Simulation summary

Compound; Symmetry; Case; Method; Remark; Result
4H-SiC; P63mc; Cu on Si's site, in its lowest form at each charge; HSE06 hybrid DFT; not checked against measurements; "charge-state transition level (0/-1) referenced to the VBM 1.25 eV; pressure coefficient of the (0/-1) charge transition level with respect to the valence band edge 2 meV/GPa; d[EC − ε(0/-1)]/dP 0 meV/GPa"
F adsorbed on free-standing single-layer 2H-WS2; -; -; r2SCAN+rVV10 + SOC; such values missed their lab check; "charge-state transition level (+1/0) referenced to the VBM 0.16 eV; charge-state transition level (+1/0) under the CBM 1.56 eV; ε(+1/0) vs. vacuum -5.57 eV; charge-state transition level (0/-1) referenced to the VBM 0.82 eV; charge-state transition level (0/-1) under the CBM 0.89 eV; ε(0/-1) vs. vacuum -4.90 eV"
substitutional Si on the S site in freestanding 1T-HfS2 monolayer; -; -; r2SCAN+rVV10; "a shallow level, mostly set by the cell's size; depends on the cell's size; one charge is never the lowest in HSE06 (negative U); such values missed their lab check"; "charge-state transition level (+2/+1) referenced to the VBM 1.05 eV; charge-state transition level (+2/+1) under the CBM 0.57 eV; ε(+2/+1) vs. vacuum -5.66 eV"
Fe on Mo's site in free-standing monolayer 2H-MoS2; -; -; rev-vdW-DF2; such values missed their lab check; "charge-state transition level (0/-1) referenced to the VBM 1.58 eV; charge-state transition level (0/-1) under the CBM 0.14 eV; ε(0/-1) vs. vacuum -4.58 eV; charge-state transition level (-1/-2) referenced to the VBM 2.37 eV; charge-state transition level (-1/-2) under the CBM -0.64 eV; ε(-1/-2) vs. vacuum -3.79 eV"
S on Sn's site in free-standing monolayer 1T-SnS2; -; -; HSE06 hybrid DFT; "one charge is never the lowest in HSE06 (negative U); such values missed their lab check"; "charge-state transition level (+2/+1) referenced to the VBM 0.71 eV; charge-state transition level (+2/+1) under the CBM 1.81 eV; ε(+2/+1) vs. vacuum -6.73 eV; charge-state transition level (+1/0) referenced to the VBM 0.49 eV; charge-state transition level (+1/0) under the CBM 2.03 eV; ε(+1/0) vs. vacuum -6.95 eV"
α-Al2O3; R-3c; P on O's site, net spin 1 μB at charge +4 and 0 μB at charge +3; DD-r2SCAN; "it has rearranged away from the named sites; an unsure charge correction"; "charge-state transition level (+4/+3) referenced to the VBM 4.14 eV; charge-state transition level (+4/+3) under the CBM 6.01 eV"
2H-WSe2; P63/mmc; bismuth-for-tungsten substitution; G0W0 from r2SCAN + r2SCAN+rVV10 relaxation energies; "spin-orbit coupling matters here, and is left out; a charge may not be stable; a lower state may be missing; not converged with the cell's size; not checked against measurements"; charge-state transition level (-1/-2) referenced to the VBM 1.23 eV
Sb interstitial in hydrogenated amorphous silicon carbonitride (a-SiCN:H, 39 at.% H); -; mean over cells' lowest sites; r2SCAN+rVV10 on r2SCAN geometries; "not checked against measurements; the glass is a bond-switching model"; "charge-state transition level (+1/0) referenced to the VBM 1.03 eV; charge-state transition level (0/-1) referenced to the VBM 2.13 eV"
ZnInGaO4; R3m; bismuth-for-gallium substitution; G0W0 from r2SCAN + r2SCAN relaxation energies; "spin-orbit coupling matters here, and is left out; the host's gap may be too narrow; not converged with the cell's size; not checked against measurements"; "charge-state transition level (+2/+1) referenced to the VBM 1.28 eV; charge-state transition level (+1/0) referenced to the VBM 1.78 eV"
S-adatom defect on free-standing monolayer GeS in the puckered phase; -; -; HSE06 hybrid DFT; "an unsure charge correction; a charge is only barely stable; such values missed their lab check"; "charge-state transition level (+2/+1) referenced to the VBM -0.19 eV; charge-state transition level (+2/+1) under the CBM 2.65 eV; ε(+2/+1) vs. vacuum -5.78 eV"
monoclinic HfO2; -; niobium-for-hafnium substitution paired with a vacant oxygen site, on the O site with 3 Hf neighbours at a mean 2.08 Å, net spin 1 μB at charge +2 and 0 μB at charge +1; HSE06 hybrid DFT; -; "charge-state transition level (+2/+1) referenced to the VBM 3.53 eV; charge-state transition level (+2/+1) under the CBM 2.19 eV"
HfZrO4; P21; interstitial Zn, an ordered alloy; r2SCAN with HSE06 band edges; "a lower state may be missing; the host's gap may be too narrow"; "charge-state transition level (+2/0) referenced to the VBM 4.21 eV; charge-state transition level (+2/0) under the CBM 1.49 eV"
Mo adsorbed on free-standing single-layer 2H-MoTe2; -; -; dielectric-dependent range-separated hybrid r2SCAN; "the same atoms are lower as another defect; such values missed their lab check"; "charge-state transition level (+1/0) referenced to the VBM 0.93 eV; charge-state transition level (+1/0) under the CBM 0.98 eV; ε(+1/0) vs. vacuum -4.47 eV"
hexagonal La2O3; P-3m1; tungsten interstitial; HSE06 hybrid DFT; "a lower state may be missing; spin-orbit coupling matters here, and is left out; less sure for a partly filled d or f shell; r2SCAN misplaces the host's 4f levels; an unsure finite-size correction; the host's gap may be too narrow; this method missed its lab check"; "charge-state transition level (+6/+4) referenced to the VBM 2.42 eV; charge-state transition level (+6/+4) under the CBM 2.85 eV"
ZrSiO4; I41/amd; vacancy of O next to a vacancy of O, in its lowest form at each charge; DD-r2SCAN; "its two charges lie on unlike sites or axes; not checked against measurements"; "charge-state transition level (+4/+1) referenced to the VBM 4.05 eV; pressure coefficient of the (+4/+1) charge transition level with respect to the valence band edge -17 meV/GPa; d[EC − ε(+4/+1)]/dP 43 meV/GPa"
B3 AlP; -; tin-for-phosphorus substitution; HSE06 hybrid DFT; not checked against measurements; "charge-state transition level (+1/0) referenced to the VBM 0.69 eV; charge-state transition level (+1/0) under the CBM 1.59 eV; charge-state transition level (0/-1) referenced to the VBM 1.23 eV; charge-state transition level (0/-1) under the CBM 1.05 eV"
monoclinic Ga2O3; -; niobium-for-gallium substitution, in its lowest form at each charge; HSE06 hybrid DFT; not checked against measurements; "charge-state transition level (+2/+1) referenced to the VBM 3.06 eV; pressure coefficient of the (+2/+1) charge transition level with respect to the valence band edge 2 meV/GPa; d[EC − ε(+2/+1)]/dP 44 meV/GPa"
substrate-free 1L 2H-MoSe2 containing an intralayer Co interstitial; -; -; r2SCAN+rVV10; "the same atoms are lower as another defect; such values missed their lab check"; "charge-state transition level (+1/0) referenced to the VBM 0.03 eV; charge-state transition level (+1/0) under the CBM 1.54 eV; ε(+1/0) vs. vacuum -5.55 eV; charge-state transition level (0/-1) referenced to the VBM 1.07 eV; charge-state transition level (0/-1) under the CBM 0.50 eV; ε(0/-1) vs. vacuum -4.51 eV"
rhombohedral Sb2Te3; -; ruthenium-for-antimony substitution; DD-RSH-CAM + a hydrogenic model with r2SCAN's band mass; "an unsure finite-size correction; spin-orbit coupling matters here, and is left out; less sure for a partly filled d or f shell; this method missed its lab check"; "charge-state transition level (0/-1) referenced to the VBM 0.00 eV; charge-state transition level (0/-1) under the CBM 0.28 eV"
cubic diamond (C); -; boron at a substitutional site paired with silicon at a substitutional site, in its lowest form at each charge; r2SCAN meta-GGA; one charge would lose its carrier to a band; "charge-state transition level (+1/0) referenced to the VBM -0.08 eV; pressure coefficient of the (+1/0) charge transition level with respect to the valence band edge 1 meV/GPa; d[EC − ε(+1/0)]/dP 4 meV/GPa"
beta-Si3N4; P63/m; manganese-for-silicon substitution; HSE06 hybrid DFT; "less sure for a partly filled d or f shell; the host's gap may be too narrow; this method missed its lab check"; "charge-state transition level (+1/0) referenced to the VBM 0.62 eV; charge-state transition level (+1/0) under the CBM 5.14 eV; charge-state transition level (0/-1) referenced to the VBM 1.50 eV; charge-state transition level (0/-1) under the CBM 4.27 eV; charge-state transition level (-1/-2) referenced to the VBM 2.89 eV; charge-state transition level (-1/-2) under the CBM 2.88 eV"
an extra Ga atom in porous organosilicate glass (SiCOH) with two methyl groups to three Si; -; mean over cells' lowest sites; r2SCAN meta-GGA; "not checked against measurements; the glass is a bond-switching model; inside a band"; charge-state transition level (+2/+1) referenced to the VBM -0.45 eV
zinc-blende GaAs; F-43m; O on As's site next to interstitial H, in its lowest form at each charge; r2SCAN meta-GGA; -; "charge-state transition level (+2/0) referenced to the VBM 0.09 eV; pressure coefficient of the (+2/0) charge transition level with respect to the valence band edge -70 meV/GPa; d[EC − ε(+2/0)]/dP 181 meV/GPa"
wurtzite CdSe; -; silicon interstitial; DD-RSH-CAM; "a lower state may be missing; spin-orbit coupling matters here, and is left out; this method missed its lab check"; "charge-state transition level (+2/0) referenced to the VBM 1.86 eV; charge-state transition level (+2/0) under the CBM 0.24 eV"
adjacent S vacancies in the same plane of free-standing monolayer 1T-PtS2; -; -; dielectric-dependent range-separated hybrid r2SCAN; such values missed their lab check; "charge-state transition level (+1/0) referenced to the VBM 0.93 eV; charge-state transition level (+1/0) under the CBM 2.23 eV; ε(+1/0) vs. vacuum -6.34 eV; charge-state transition level (0/-1) referenced to the VBM 2.37 eV; charge-state transition level (0/-1) under the CBM 0.79 eV; ε(0/-1) vs. vacuum -4.89 eV"
monoclinic ZrO2; P21/c; Ca on Zr's site, net spin 1 μB at charge -1 and 0 μB at charge -2; r2SCAN meta-GGA; "one charge is never the lowest (negative U); this method missed its lab check"; "charge-state transition level (-1/-2) referenced to the VBM 0.24 eV; charge-state transition level (-1/-2) under the CBM 3.91 eV"
ferroelectric LiTaO3; R3c; Mo on Ta's site; HSE06 hybrid DFT; "a less sure level; less sure for a partly filled d or f shell; the host's gap is unsure"; "charge-state transition level (+1/0) referenced to the VBM 3.40 eV; charge-state transition level (+1/0) under the CBM 2.08 eV; charge-state transition level (0/-1) referenced to the VBM 3.71 eV; charge-state transition level (0/-1) under the CBM 1.78 eV; charge-state transition level (-1/-2) referenced to the VBM 4.03 eV; charge-state transition level (-1/-2) under the CBM 1.46 eV"
a-In-Ga-O (In:Ga = 1:2) containing an O_i defect; -; at a site where it rests at charge 0 as a peroxide ion, with O bonded to Ga at 1.83 Å, In at 2.26 Å, and O bonded to In at 2.14 Å, In at 2.45 Å; HSE06 hybrid DFT; "a learned potential made the glass; not checked against measurements, and a related check on crystals missed; one site in one model; includes a lasting rearrangement of the glass"; charge-state transition level (0/-2) referenced to the VBM 1.62 eV
zinc-blende InP; F-43m; Bi on In's site; G0W0 from r2SCAN + r2SCAN+rVV10 relaxation energies; "spin-orbit coupling matters here, and is left out; not converged with the cell's size; not checked against measurements"; charge-state transition level (+1/0) referenced to the VBM 0.80 eV
molybdenum interstitial in amorphous Zn2SiO4; -; mean over cells' lowest sites; DD-PBE0 on r2SCAN geometries; "not checked against measurements; a learned potential made the glass; charge or spin leaves the guest in some cells; an electronic state is unsure"; charge-state transition level (+1/0) referenced to the VBM 4.71 eV
In3AlAs4; P-43m; oxygen-for-arsenic substitution, an ordered alloy; G0W0 from r2SCAN + r2SCAN+rVV10 relaxation energies; "spin-orbit coupling matters here, and is left out; not converged with the cell's size; not checked against measurements"; charge-state transition level (+1/-1) referenced to the VBM 0.82 eV
wurtzite ZnO; P63mc; interstitial N, net spin 2 μB at charge +1 and 1 μB at charge 0; HSE06 hybrid DFT; -; "charge-state transition level (+1/0) referenced to the VBM 2.01 eV; charge-state transition level (+1/0) under the CBM 0.54 eV"